DFT results

compound; symmetry; system; method; remark; result
CuMgP (11-20) surface; P6₃mc; film 11.8 angstroms in thickness; sX-LDA; doubtful: it includes the strain energy of another functional's geometry; surface energy per unit area 0.8 J/m2
Au₅KCs₄; P4/mmm; -; HSE06; doubtful: it includes the strain energy of another functional's geometry; formation energy -0.2 eV atom⁻¹
Al₅GaSrBa₄; P-6m2; neutral vacancy on the Al sublattice (3-fold site), cell size N_atoms = 33; GGA-PBEsol; -; N(E) within ~0.4 eV of E_F 0.695 states/eV per atom
UNa₂S₃ (010) surface; C2/m; film 11.9 angstroms in thickness; GGA-PBEsol; -; "average nearest-neighbor distance ⟨d_NN⟩ 2.657 Å; vertical distance between the film's topmost and bottommost nuclei 10.27 Å; minimum atomic pair distance r_min 2.497 Å"
InAl2PSb2; Imm2; -; optB86b-vdW; -; hole effective mass (harmonic mean over directions) 0.157 m_e
MoCoSi; F-43m; (110) surface, 9.7 Å film; GGA-PBEsol; -; surface energy per unit area 2.1 J/m2
Cd2HgZnS4; P-4m2; -; r²SCAN; -; "unit-cell parameter a 4.061 Å; length of lattice vector c 11.67 Å"
Cd₃Mg₂S₃Se₂; R3m; -; HSE06; -; calculated minimum direct band gap 1.912 eV
Y₈Ge₅S; I-4; neutral vacancy on the Y sublattice (3-fold site), cell size N_atoms = 28; HSEsol; -; N(E) within ~0.4 eV of E_F 0.398 states/eV per atom
alpha-VSr₂O₄ (100) surface; -; film 5.7 angstroms in thickness; GGA-PBEsol; doubtful; surface energy per unit area 1.2 J/m2
zirconium monosulfide; P4/nmm; Au atom occupying a Zr lattice site, 1 out of 16; SCAN+rVV10; -; N(E) within ~0.4 eV of E_F 0.514 states/eV per atom
Hg₆Mg₄Te₃S₅Se₂; C2; -; r²SCAN; -; formation energy -0.7 eV atom⁻¹